| crystal | case | functional | remark | result |
|---|---|---|---|---|
| O vacancy defect near the interface of an amorphous SiO$_2$ film with a β-Ga$_2$O$_3$($\bar{2}$01) substrate | 3.0 Å from interface 2 on the β-Ga$_2$O$_3$ side, 4-fold Ga-coordinated site | DFT-r2SCAN | one site in one model; one charge is only metastable; includes a wider rearrangement of the stack; not converged with the cell's size; the same calculation in HSE06 missed its lab check | (+2/+1) charge-state transition level above the valence-band edge of β-Ga$_2$O$_3$ 3.11 eV |
| O vacancy with 2 H atoms added near the interface between amorphous Al$_2$O$_3$ and β-Ga$_2$O$_3$($\bar{2}$01) | within non-crystalline Al$_2$O$_3$, 0.7 Å from interface no. 2 | HISS | one site in one model; the passivant doesn't stay bonded at the defect; its depth differs with its charge; the same calculation in HSE06 missed its lab check | (+4/+2) charge-state transition level above the valence-band edge of β-Ga$_2$O$_3$ 3.69 eV |